Computed values

r2SCAN+rVV10 gives gadolinium- and germanium-doped Pca2_1 ZrO₂ with the two dopants on 6.25% and 3.12% of the cation sites respectively and 1.56% of the O sites vacant for charge compensation (stress-free, one quasi-random Zr29Gd2GeO63 cell, uniform polarization reversal with oxygen crossing the cation planes, through Pbcm) (remark: 4f levels left out) a volume per cation site (at the transition state) of 33.44 Å³ and a calculated band gap (at the transition state) of 3.9 eV.
r2SCAN+rVV10 gives antipolar orthorhombic (Pbca) HfO2 (clamped to the polar phase's (011) plane at -3% biaxial strain, in its own lowest orientation) a volume per cation site of 31.88 Å³ and a mean in-plane stress (positive if tensile) of -13.1 GPa.
r2SCAN+rVV10 gives wurtzite GaN with Zn on 25% of the cation sites and Si on 25% of the cation sites (stress-free, one quasi-random Ga24Zn12Si12N48 cell) a volume per cation site of 21.68 Å³, a c/a ratio of 1.628 and a mean internal parameter u of 0.3758.
r2SCAN+rVV10 gives Ca-substituted polar orthorhombic ZrO₂ with Ca on 3.12% of cation sites and 1.56% of the O sites vacant to compensate it (clamped to the polar phase's (001) plane at -3% biaxial strain, in its own lowest orientation, one quasi-random Zr31CaO63 cell) a volume per cation site of 33.51 Å³ and a mean in-plane stress (positive if tensile) of -5.1 GPa.
r2SCAN+rVV10 predicts that tetragonal (P42/nmc) ZrO2 with Y on 9.38% of the cation sites and V on 9.38% of the cation sites (stress-free, one quasi-random Zr26Y3V3O64 cell) has a volume per cation site of 33.93 Å³.
r2SCAN+rVV10 predicts that w-AlN with 50% Sc on the cation sublattice, ordered as complete columns parallel to c (stress-free, Al24Sc24N48 cell, uniform polarization reversal through the layered hexagonal structure) has a volume per cation site (at the transition state) of 23.06 Å³, a c/a ratio (at the transition state) of 1.256 and a calculated band gap (at the transition state) of 1.3 eV.
r2SCAN+rVV10 gives Sc-doped wurtzite GaN with Sc on 41.7% of cation sites (stress-free, one quasi-random Ga28Sc20N48 cell) a volume per cation site of 24.93 Å³, a c/a ratio of 1.555 and a mean internal parameter u of 0.3897.
r2SCAN+rVV10 predicts that GaN:La (16.7 cat%), layered hexagonal structure with the layers fixed flat (clamped to the wurtzite phase's (0001) plane at -3% biaxial strain, one quasi-random Ga40La8N48 cell) has a volume per cation site of 27.87 Å³, a c/a ratio of 1.940 and a mean in-plane stress (positive if tensile) of -1.8 GPa.
r2SCAN+rVV10 predicts that ZrO₂ (Pca2₁) doped with Ti at 6.25% of the cation sublattice (stress-free, one quasi-random Zr30Ti2O64 cell, lowest unconstrained path found for polarization reversal in 32 formula units) (remark: the saddle is unconfirmed) has a volume per cation site (at the transition state) of 33.83 Å³ and a calculated band gap (at the transition state) of 3.7 eV.
r2SCAN+rVV10 gives Sr:HfO₂ in the antipolar Pbca phase, 3.12 cation% Sr, with compensating V_O on 1.56% of O sites (clamped to the polar phase's (111) plane at +1% biaxial strain, in its own lowest orientation, one quasi-random Hf31SrO63 cell) a volume per cation site of 33.71 Å³ and a mean in-plane stress (positive if tensile) of 4.6 GPa.
r2SCAN+rVV10 predicts that wurtzite Ga0.75Sc0.25N with Y on 4.17% of the cation sites (stress-free, one quasi-random Ga34Sc12Y2N48 cell, uniform polarization reversal through the layered hexagonal structure) has a volume per cation site (at the transition state) of 23.55 Å³, a c/a ratio (at the transition state) of 1.332 and a calculated band gap (at the transition state) of 1.9 eV.
r2SCAN+rVV10 predicts that t-phase HfO₂ (P42/nmc) doped with 3.12% Sc (cation-site basis) and 1.56% F (anion-site basis) (stress-free, one quasi-random Hf31ScO63F cell) has a volume per cation site of 32.99 Å³.
r2SCAN+rVV10 gives Cr-substituted polar orthorhombic Hf₀.₅Zr₀.₅O₂ with Cr on 6.25% of cation sites and 1.56% of the O sites vacant to compensate it (stress-free, one quasi-random Hf15Zr15Cr2O63 cell, uniform polarization reversal with the polar and spacer layers swapping roles) (remark: the band's highest image may be no saddle; another path to the same state is lower) a volume per cation site (at the transition state) of 35.92 Å³ and a calculated band gap (at the transition state) of 1.8 eV.
r2SCAN+rVV10 predicts that polar orthorhombic (Pca21) HfO2 with N on 1.56% of the anion sites and F on 1.56% of the anion sites (stress-free, Hf32O62NF cell) has a volume per cation site of 33.19 Å³ and a mean polar displacement of the anions from their fluorite sites of 0.284 Å.
r2SCAN+rVV10 gives GaN, layered hexagonal, buckling suppressed by constraint, cation-site dopants Mg (12.5%) and Si (12.5%) (stress-free, one quasi-random Ga36Mg6Si6N48 cell) a volume per cation site of 21.61 Å³ and a c/a ratio of 1.375.
r2SCAN+rVV10 gives ZrO₂ (Pca2₁) doped with Te at 6.25% of the cation sublattice (stress-free, one quasi-random Zr30Te2O64 cell, uniform polarization reversal through the tetragonal structure) a volume per cation site (at the transition state) of 34.39 Å³ and a calculated band gap (at the transition state) of 3.6 eV.
r2SCAN+rVV10 predicts that B-doped wurtzite GaN with B on 20.8% of cation sites (stress-free, one quasi-random Ga38B10N48 cell, uniform polarization reversal through the layered hexagonal structure) has a volume per cation site (at the transition state) of 21.86 Å³, a c/a ratio (at the transition state) of 1.736 and a calculated band gap (at the transition state) of 2.1 eV.
r2SCAN+rVV10 gives rock salt Zn0.67Mg0.33O with Ge on 2.08% of the cation sites and compensating vacancies on 2.08% of the cation sites (stress-free, one quasi-random Zn30Mg16GeO48 cell) a volume per cation site of 18.95 Å³.
r2SCAN+rVV10 predicts that wurtzite AlN with La on 8.33% of the cation sites (stress-free, one quasi-random Al44La4N48 cell) has a volume per cation site of 22.21 Å³, a c/a ratio of 1.596 and a mean internal parameter u of 0.3828.
r2SCAN+rVV10 gives HfO₂ (Pca2₁) doped with Ce at 6.25% of the cation sublattice ((001) film at -2% biaxial strain, one quasi-random Hf30Ce2O64 cell, lowest unconstrained path found for polarization reversal in 32 formula units) a volume per cation site (at the transition state) of 32.82 Å³ and a calculated band gap (at the transition state) of 2.5 eV.
r2SCAN+rVV10 predicts that Sr-doped ferroelectric ZrO₂ (Pca21, 6.25% cation substitution, 3.12% of O sites vacant for charge compensation) with dopants filling adjacent (001) cation planes one after another (stress-free, Zr30Sr2O62 cell, uniform polarization reversal with oxygen crossing the cation planes, through Pbcm) has a volume per cation site (at the transition state) of 33.72 Å³ and a calculated band gap (at the transition state) of 3.7 eV.